Simulation summary

HSE06 predicts that antimony on the tellurium site (Sb(Te)) in CuGa₂Te₄ (P4̄2m) (1 out of 16) (remark: doubtful: it includes the strain energy of another functional's geometry) has a substitution energy E_sub of 0.59 eV.
PBEsol gives arsenic on the phosphorus site (As(P)) (next to 1 B) in InAlBP₃ (P3m1) (1 out of 27) a substitution energy E_sub of 0.57 eV.
r2SCAN gives cadmium on the gallium site (Cd(Ga)) in Y₂GaSnGe (P2₁/m) (1 out of 6) a lattice constant a of 4.251 angstrom, a b of 8.671 angstrom, a c lattice constant of 6.375 angstrom, a doped-site bond distance d_avg, averaged over the 9 nearest neighbours of 3.042 angstrom and a volumetric strain based on volume per atom of 1.165 %.
HSE06 predicts that GaAl₅P₆ (P4̄m2) has a theoretical largest eigenvalue gap in the neighborhood of the Fermi level of 2.284 eV and a theoretical E_gap (HOMO-LUMO) of 2.284 eV.
AM05 predicts that a neutral Ca vacancy in Ca4Sb2S (I-42d) (28-atom cell) (remark: doubtful) has a net spin magnetization integrated over the cell of 0.143 μ_B and a largest atomic spin magnetic moment of 0.052 μ_B.
r2SCAN+D3(BJ)-ATM predicts that Ag substituting for Zn in ZnAl2O4 spinel (Fd-3m) (1 in 8) has a theoretical largest eigenvalue gap in the neighborhood of the Fermi level of 3.828 eV and a theoretical E_gap (HOMO-LUMO) of 0.000 eV.
HISS gives a slab cut parallel to the (100) plane of FeCo₄Ge (thickness t ≈ 15 Å (ordered-cell indices), Ir substitution at the outermost Co sites) (remark: doubtful: the cells may be in different spin or electronic states, so their differences needn't come from the stated change) a net magnetization of 1.56 Bohr magnetons per atom.
r2SCAN predicts that CrNi₅ (P6̄2m) has a DOS within ~0.2 eV of EF of 1.088 states/eV per atom, a spin polarisation of the electronic states near the Fermi level of -33.56 % and a largest atomic spin magnetic moment of 2.454 μ_B.
PBEsol gives Ba₃In₂AsP₃ (Cm) an average volume per atom of 28.8 A^3/atom.
HSE06 predicts that the neutral platinum self-interstitial (Ptᵢ) in Sr₂PtH₄ (I4/mmm) (35-atom simulation cell) has a theoretical largest eigenvalue gap in the neighborhood of the Fermi level of 1.424 eV and a theoretical E_gap (HOMO-LUMO) of 0.000 eV.
optB88-vdW predicts that Ga substituting for Ge (next to 3 In) in Ba3In2Ge4 (C2/m) (1 in 12) has a DOS within ~0.4 eV of EF of 0.296 states/eV per atom.
vdW-DF-C09 predicts that phosphorus on the sulfur site (P(S)) in Ag₃SF₂ (C2/m) (1 out of 5) (remark: doubtful: it includes the strain energy of another functional's geometry) has a substitution energy E_sub of 1.19 eV.